According to PBEsol, fluorite-type AuGa$_2$ (uniaxial [001] strain of +2.4%, laterally clamped) (remark: without LO-TO splitting) has a top zone-centre optical mode of 144 cm^-1.
According to PET-OMAD-S (machine-learned potential), WMo$_2$ (I4/mmm) (remark: without LO-TO splitting) has a top zone-centre optical mode of 260 cm^-1.
According to PBEsol, cubic tantalum monocarbide (biaxially strained by +1.6% in the (001) plane) (remark: without LO-TO splitting) has a top zone-centre optical mode of 583 cm^-1.
At the PBEsol level, TaNbN$_2$ (P$\bar{6}$m2) (remark: without LO-TO splitting) shows a top zone-centre optical mode of 617 cm^-1.
At the MACE-MPA-0 (machine-learned potential) level, HfZrN$_2$ (P4/mmm) (remark: without LO-TO splitting) shows a top zone-centre optical mode of 455 cm^-1.
According to PBEsol, BAlN$_2$ (R3m) (remark: without LO-TO splitting) has a top zone-centre optical mode of 1151 cm^-1.
According to PBEsol, AlBAs2 (R3m) (remark: without LO-TO splitting) has a top zone-centre optical mode of 631 cm^-1.
At the SevenNet-0 (machine-learned potential) level, L12 Ni$_3$Ge (Pm$\bar{3}$m) (remark: without LO-TO splitting) shows a top zone-centre optical mode of 229 cm^-1.